Simulation summary

crystal	case	method	remark	formation energy (charge -1) [eV]
interstitial Cl in a-InGaZnO4 at a reduced density of 4.75 g/cm³	at a site where it rests at charge -1 as a chloride ion, with Cl bonded to Zn at 2.25 Å, Zn at 2.67 Å, Fermi level at the conduction band minimum, against ½Cl2	r²SCAN	a learned potential made the glass; not checked against measurements; one site in one model	-2.29